Crystal	Symmetry	Method	min. optical phonon freq. at Γ (imag. as negative) [1/cm]
Ti₂W₂Co₂NiPt	Cmmm, no. 65	SevenNet-0 (machine-learned potential)	59.47
Y₃In₂N₅	Immm, no. 71	SevenNet-0 (machine-learned potential)	83.51
Ag3Ga2BiSe6	C2/m	PET-OMAD-S (machine-learned potential)	21.30
Pt4Al5Ge	Cmmm	PET-OMAD-S (machine-learned potential)	-83.77